First-principles data

r²SCAN gives Pd1 Pt1 Rh1 Sn1 (Pmmm, No. 47) an average Rh Bader charge of -0.22 e, an average Pd Bader charge of -0.19 e, an average Pt Bader charge of -0.61 e and an average Sn Bader charge of 1.01 e.
r2SCAN+U gives F1 O3 V2 (Imma, No. 74) a Pugh ratio (K/G) of 1.97, a longitudinal elastic wave velocity (v_l) of 7.57 km/s, a transverse elastic wave velocity v_t of 4.16 km/s, a mean acoustic wave velocity of 4.64 km/s, a Debye temperature of 631 K and a minimum lattice thermal conductivity of 1.8 W m-1 K-1.
r²SCAN predicts that Ag1 La1 Sn1 (P63mc, No. 186) has a mean Bader basin volume V_Bader of La of 23.9 Å³, a mean Bader basin volume V_Bader of Ag of 24.9 Å³ and a mean Bader basin volume V_Bader of Sn of 31.6 Å³.
r2SCAN+U shifted to the HSE06 gap predicts that Ba3 Ni1 O9 Os2 (P-3m1, No. 164) has a static index of refraction (electronic only) of 2.50, an electronic contribution to the dielectric constant of 6.26, an index of refraction at 589 nm of 2.82, a long-wavelength birefringence of 0.005, a refractive-index anisotropy at 589 nm of 0.034 and a direct-transition absorption onset at α = 1 × 10⁴ cm⁻¹ of 2.50 eV.